Calculations on La6WO12 (space group R-3) with PBEsol yield a ρ of 6.75 g/cm³ and a signed distance to the hull of all other phases (positive above) of -15 meV/atom.

Calculations on Zr3Se (space group P42/n) with r²SCAN yield a ρ of 7.10 g/cm³, a signed distance to the hull of all other phases (positive above) of 5 meV/atom, a cohesive energy of 5.69 eV atom⁻¹ and a N(EF) of 0.66 per eV per atom.

Calculations on GeSe3 (space group P21/m) with r2SCAN+rVV10 yield a ρ of 5.05 g/cm³, a signed distance to the hull of all other phases (positive above) of 196 meV/atom and a cohesive energy of 3.07 eV atom⁻¹. When Ge0.25Se0.75 (alloy, amorphous) is measured, the density is 4.35 g/cm³.

Calculations on TiMgN2 (space group Cm) with r²SCAN yield a ρ of 4.25 g/cm³ and a cohesive energy of 5.56 eV atom⁻¹.

Calculations on Cu3Pd2La3 (space group P-62m) with r2SCAN+rVV10 yield a ρ of 7.90 g/cm³, a signed distance to the hull of all other phases (positive above) of 99 meV/atom, a cohesive energy of 4.63 eV atom⁻¹ and a N(EF) of 0.55 per eV per atom.

With r²SCAN, we obtain for Ca3MgPt8 (space group R3m) a ρ of 12.92 g/cm³, a signed distance to the hull of all other phases (positive above) of 27 meV/atom, a cohesive energy of 5.36 eV atom⁻¹ and a N(EF) of 0.61 per eV per atom.

Calculations on MgLiBN2 (space group I-4m2) with r²SCAN yield a ρ of 1.85 g/cm³, a signed distance to the hull of all other phases (positive above) of -17 meV/atom and a cohesive energy of 4.89 eV atom⁻¹. Measurements on MgLiBN2 (tetragonal) find a density of 1.81 g/cm³ (X-ray density).

With r2SCAN+rVV10, we obtain for Y2AsO (space group R-3m) a ρ of 5.97 g/cm³, a signed distance to the hull of all other phases (positive above) of 261 meV/atom, a cohesive energy of 5.94 eV atom⁻¹ and a N(EF) of 0.35 per eV per atom.